DFT results

compound & symmetry & case & method & remark & result \\
\hline
clean W(110) & - & reaction [C5H7O2]* + WCl5 → Cl* + [C5H7O2]WCl4* at a full inhibitor layer of acetylacetone (enol) (bound by Hacac → C5H7O2* + ½ H2; 2.7 per nm²), 1.48 nm² cell, gas at 10 Pa & transition-state theory on optB88-vdW//r2SCAN+rVV10 & not checked against measurements; from a constrained structure, not a true saddle; the adsorbed precursor is ionized, so this holds only at about one per cell; the product can fall back, so it assumes a further step that takes 1 s; the top may be a constrained point on the way into the layer; with estimated vibrations & base-10 logarithm of the per-site net rate in s⁻¹ at 250 °C, assuming no competing reactions -7.7; base-10 logarithm of the per-site net rate in s⁻¹ at 400 °C, assuming no competing reactions -9.1; base-10 logarithm of the per-site net rate in s⁻¹ at 550 °C, assuming no competing reactions -9.9 \\
Nb(110) with 3.3 Br per nm² on its terrace & - & etch step *NbBr4 + *Br → NbBr5(g) (the Nb is an adatom, and takes Br from the terrace), 1.23 nm² cell & RPBE//r2SCAN+rVV10 & not checked against measurements & reaction energy with the separated products as the final state 4.24 eV \\
the reaction SiBr2I2* → SiBr2I* + I* on Si-terminated hexagonal MoSi2(10-11) & - & - & RPBE//rev-vdW-DF2 & not checked against measurements; the surface itself rearranges & reaction energy for separately adsorbed reactants and products -0.76 eV \\
gas-phase dissociative electron attachment e⁻ + GaMe(iPr) → Ga(iPr) + CH3⁻ & - & - & ωB97M-V//ωB97X-D3(BJ) & not checked against measurements & thermodynamic energy threshold E$_{thr}$ at 0 K 1.37 eV \\
Mo(c-CCHCHCHCH)(CO)2(NO)* → Mo(CO)2(NO)* + c-CCHCHCHCH* on Mo(110) & - & - & harmonic transition-state theory on optB88-vdW//rev-vdW-DF2 & the same calculation in rev-vdW-DF2 missed its lab check on barriers; a ligand is bound by another atom than usual; the barrier may be far too high, as the path may not begin at the reactant's lowest pose; DFT didn't follow the whole path & log10 of the rate constant of the forward reaction in s⁻¹ at 200 °C -13.3; log10 of the rate constant of the forward reaction in s⁻¹ at 300 °C -8.3; log10 of the rate constant of the forward reaction in s⁻¹ at 400 °C -4.8 \\
ZnO (P63mc) with Sr on 6.25% of the Zn sites (2.6×10²¹ cm⁻³) & - & periodic array of neutral dopants, at the undoped r2SCAN lattice, no spin-orbit coupling & TASK on r2SCAN geometries & not checked against measurements & number of free carriers each dopant contributes to the host bands 0.00 \\
gas-phase reaction PF3 + H2O → PF2(OH) + HF & - & - & CCSD(T)//PBE0-D3(BJ) & not checked against measurements & ΔH_298K for the reaction 18.0 kJ mol⁻¹ \\
gas-phase dissociative electron attachment e⁻ + TeH(OSiMe3) → Te(OSiMe3)⁻ + H & - & - & ωB97M-V//ωB97X-D3(BJ) & not checked against measurements & thermodynamic energy threshold E$_{thr}$ at 0 K 0.56 eV \\
wurtzite AlN alloyed with Sc at 41.7% of the cation sites & - & (0001) film at +3% biaxial strain, one quasi-random Al28Sc20N48 cell & r2SCAN+rVV10 & - & calculated density 3.421 g/cm^3; effective polar phonon frequency for E ⊥ c 582 cm^-1; effective IR-active phonon frequency for E ∥ c 383 cm^-1 \\
gas-phase reaction P(SMe)3 → P(SMe)2 + SMe & - & - & CCSD(T)//PBE0-D3(BJ) & not checked against measurements & bond-breaking enthalpy at 298 K 252.3 kJ mol⁻¹ \\
InGaZnO$_{4}$ (amorphous) & - & Zn atom (bonded to 5 O; 3.15 Å from the defect) at an O vacancy (charge 0; the missing O was bonded to 2 Ga and 1 Zn; nearest metals Ga at 1.6 Å, Zn at 1.6 Å, Ga at 1.7 Å, Zn at 3.1 Å and In at 3.3 Å) & HSE06 on r2SCAN geometries & such values missed their lab check; a learned potential made the glass & ⁶⁷Zn quadrupole coupling constant (C_Q) 18.9 MHz \\
LiCu$_{2}$Si & #225 & - & HSE06 hybrid DFT & not checked against measurements & ballistic conductance per unit area across the (001) plane 0.816 ×10¹⁵ S/m²; ballistic conductance per unit area across the (110) plane 0.813 ×10¹⁵ S/m²; ballistic conductance per unit area across the (111) plane 0.839 ×10¹⁵ S/m²; average Sharvin conductance per unit area over all plane orientations 0.823 ×10¹⁵ S/m² \\
MgO & Fm-3m & Zr on Mg's site, with the pure elements as reservoirs & r2SCAN with HSE06 band edges & not checked against measurements & defect formation enthalpy with the Fermi energy at midgap -0.32 eV; equilibrium charge state for a mid-gap Fermi level 2 e \\
Si-Ge bond breaking by HF$_{2}$⁻(aq) in SiGe modeled as a SiH$_{2}$(OH)-Ge(SiH$_{3}$)$_{3}$ cluster & - & 3 further explicit waters, etchant at 1 mol/L, associative path & ωB97M-V/C-PCM//B3LYP-D4 & this method missed its lab check & Gibbs energy change ΔG for forming the prereaction complex from the separated reactants at 25 °C 22.9 kJ mol⁻¹; free energy of intermediate 1 (adduct) at 25 °C with respect to the separated reactants 26.0 kJ mol⁻¹; Gibbs energy of the 2nd intermediate with respect to the infinitely separated reactants at 25 °C (bond ruptured, new group attached to the centre) -1.1 kJ mol⁻¹; ΔG(separated reactants → H-transfer TS3) at 25 °C 19.9 kJ mol⁻¹; free energy of the product complex with respect to the isolated reactants at 25 °C -75.8 kJ mol⁻¹ \\
CH$_{3}$CCl$_{2}$ + Cl⁺ + 2e⁻ channel in the electron ionization of gas-phase CH$_{3}$CCl$_{3}$ & - & parent molecule: 1,1,1-trichloroethane & PBE0-D3(BJ)//ωB97X-D3(BJ) & - & thermodynamic energy threshold E$_{thr}$ at 0 K 15.98 eV \\
the aqueous reaction Si(NH2)(NHSiH3)3 + H3PO4 → SiH3(NH2) + Si(NH2)(NHSiH3)2(OP(O)(OH)2) & - & undissociated molecules at 1 mol/L in pure water, no explicit solvent & ωB97M-V/C-PCM//B3LYP-D4 & checked against only a few measurements & ΔG$_{rxn}$ at 25 °C -51.6 kJ mol⁻¹ \\
amorphous HfO2 with 6.7 F per nm² & - & butanethiol adsorbed, 1.19 nm² cell, gas at 10 Pa & transition-state theory on HSE06-D3(BJ)//r2SCAN+rVV10 & not checked against measurements; includes a rearrangement of the surface; one patch of a glass that a learned potential made; the slab has a lower form & log₁₀ of the equilibrium fractional surface coverage of the undissociated molecule at 250 °C, reactions excluded -0.5 \\
PF$_{3}$ adsorbed on the Al/Ni-terminated NiAl(110) surface & - & - & detailed balance with unit sticking on RPBE//rev-vdW-DF2 & the same calculation in rev-vdW-DF2 missed its lab check on binding energies & log10(k$_{d}$/s⁻¹) for desorption at 200 °C 12.1; log10(k$_{d}$/s⁻¹) for desorption at 300 °C 12.8; log10(k$_{d}$/s⁻¹) for desorption at 400 °C 13.3 \\
gaseous Se2 & - & name: diselenium & PBE0-D3(BJ)//ωB97X-D3(BJ) & this method's mean absolute error is over its lab check's limit & EA_ad 1.88 eV \\
amorphous Ga-Zn oxide (Ga:Zn = 1:1) & - & O atom (neighbours Ga at 1.83 Å (which has 3 O), Zn at 1.97 Å (4 O), Ga at 2.11 Å (5 O); 2.0 Å from the defect) at an O vacancy holding one H (charge 0; as H on metal; the missing O was bonded to 2 Ga and 2 Zn; nearest metals Zn at 1.9 Å, Zn at 2.0 Å, Ga at 2.4 Å, Ga at 2.4 Å and Zn at 3.1 Å) & LAK on r2SCAN geometries & not checked against measurements; a learned potential made the glass; this form is never the stable one in HSE06 & ¹⁷O isotropic hyperfine coupling constant -90.0 MHz; principal ¹⁷O HFCC (smallest in magnitude) -69.0 MHz; intermediate-magnitude principal value of the ¹⁷O hyperfine tensor -70.0 MHz; largest-magnitude principal component of the oxygen-17 hyperfine interaction -132 MHz \\
clean Cu(111) & - & reaction iPrOH → C3H7O* + H* (by C-H scission; iPrOH = isopropanol), 0.88 nm² cell & r2SCAN+rVV10 & a structure isn't fully relaxed & Bader charge of the reacting Cu atom at the transition state 0.10 e; Bader charge of the reacting C atom at the transition state 0.59 e; Bader charge of the reacting H atom at the transition state -0.28 e \\
Mg2Au & Pnma & r2SCAN structure, axes b < a < c & HSE06 hybrid DFT & - & ballistic conductance per unit area across the (111) plane 0.720 ×10¹⁵ S/m² \\
one Na atom on free-standing monolayer h-BN with a single B vacancy, at 4% biaxial tension & - & at the transition state for passing through & r2SCAN+rVV10 & - & magnitude of z relative to the sheet midplane 0.00 Å; electrons lost by Na according to Bader charge analysis 0.82 e; Hirshfeld magnetic moment of Na 0.07 Bohr magnetons; net spin magnetization 2 Bohr magnetons; d$_{min}$(Na–N) 1.96 Å; d$_{min}$(Na–B) 2.66 Å \\
reaction [Co(C$_{3}$H$_{2}$O$_{4}$)(H$_{2}$O)$_{4}$](aq) ⇌ [Co(C$_{3}$H$_{2}$O$_{4}$)(OH)(H$_{2}$O)$_{3}$]⁻(aq) + H⁺(aq) & - & ligand, in any protonation state: malonate & PBE0-D3(BJ)/SMD//B3LYP-D4 with 12 explicit outer waters & the same calculation in ωB97M-V/SMD missed its lab check; the method's mean absolute error on like measurements is 2.2 log units & ionisation constant pKa at 25 °C 8.2 \\
the reactant complex of the gas-phase reaction Hf(N(CH3)2)3Cp + cyclo[NHSiH2NHSiH2] → Hf(cyclo[NSiH2NHSiH2])(N(CH3)2)2Cp + HN(CH3)2 & - & singlet; second reactant: a molecular model of a silazane ring of two Si; surface modeled: silicon nitride & ωB97X-D3(BJ) & - & N–Si bond length (additional bond between the reactants) 1.99 Å; Mayer bond index of the additional N–Si bond joining the two reactants 0.60; Hirshfeld charge of the first reactant fragment 0.17 e \\
amorphous In-Ga-O with In:Ga = 1:5 & - & O atom (bonded to 2 In and 2 Ga; to 1 In and 2 Ga without the defect; 3.86 Å from the defect) at an O vacancy holding one H (charge +1; as H on metal; the missing O was bonded to 3 Ga; nearest metals Ga at 2.0 Å, Ga at 2.2 Å, Ga at 2.7 Å, Ga at 3.0 Å and Ga at 3.3 Å) & HSE06 on r2SCAN geometries & such values missed their lab check; a learned potential made the glass; includes a lasting rearrangement of the glass; the sign means little, as η is near 1 & ¹⁷O quadrupole coupling C_Q (eQV_zz/h) 2.07 MHz \\
SiH(NMe2)3 adsorbed on bare AlN(10-10) & - & coverage 1.08 per nm², intact & r2SCAN+rVV10 & at best metastable, as a reacted form is lower in r2SCAN+rVV10 & net QTAIM charge of the adsorbate -0.12 e; adsorption-induced change in vacuum level, ΔE$_{vac}$ -2.12 eV \\
the reaction N2H4* → NH2NH* + H* on Ru(0001) precovered with 1.9 (EtCp) per nm² & - & 1.59 nm² cell & optB88-vdW//rev-vdW-DF2 & the same calculation in rev-vdW-DF2 missed its lab check on clean surfaces' barriers; the clean surface's cell may differ in width & transition-state destabilization relative to the clean surface, both energies referenced to the gas (positive = less stable) 0.53 eV \\
amorphous indium gallium zinc oxide with an atomic ratio of In:Ga:Zn = 1:1:4 & - & O atom (bonded to 1 In and 2 Zn; 3.82 Å from the defect) at interstitial H (charge -1; as H on metal; nearest metals Zn at 1.7 Å, In at 2.0 Å, Zn at 2.4 Å, Zn at 3.1 Å and Ga at 3.3 Å) & LAK on r2SCAN geometries & such values missed their lab check; a learned potential made the glass; usually not the lowest form at this charge & ¹⁷O quadrupole coupling C_Q (eQV_zz/h) 4.03 MHz \\
hydroxylated α-Al$_{2}$O$_{3}$(0001) slab carrying 15.3 bridging OH groups per square nanometer of surface & - & Al atom (in CH4Al; bonded to H and C, and to 2 O of the surface) of reacted AlMe (turned into CH4Al (with H from the slab, on O)), coverage 0.73 per nm² & PBEsol ΔSCF on r2SCAN+rVV10 geometries & not checked against measurements; other products may be lower & core-level Al 2p3/2 binding-energy shift (relative to Al bonded to C in gaseous AlMe) -3.56 eV \\
amorphous phase of TiO$_{2}$ & - & one H2O molecule, at one cell's bottleneck, centred 1.59 Å from the nearest atom of the undisturbed glass, closest contact H to O 1.38 Å, at the transition state & r2SCAN+rVV10 & a learned potential made the glass; bonds of the glass change; for the intact gas, which may also react with the glass; the gas reacts beyond the saddle; a lower path may be missing & ω$_{harm}$ of the guest (highest mode, fixed host) 3440 cm^-1; harmonic vibrational frequency of the guest's 2nd highest mode with the glass atoms frozen 2490 cm^-1; 3rd highest harmonic eigenfrequency of the guest with the glass immobilised 1670 cm^-1; harmonic wavenumber ν̃ of the 4th highest guest mode in a rigid glass matrix 1200 cm^-1; harmonic wavenumber ν̃ of the 5th highest guest mode in a rigid glass matrix 770 cm^-1; harmonic wavenumber ν̃ of the 6th highest guest mode in a rigid glass matrix 610 cm^-1 \\
SiO$_{2}$/Si$_{0.25}$Ge$_{0.75}$(001) stack (unstrained substrate) & - & O atom (bonded to 2 Si at 1.62 Å with an angle of 158°; 5.4 Å into the amorphous SiO2 from the interface) in a stack & HSE06 ΔSCF & atoms' shifts narrowly missed their lab check; one small model of the interface; the alloy is an ordered stand-in & O 1s binding energy shift relative to the average inside the amorphous SiO$_{2}$ 0.17 eV \\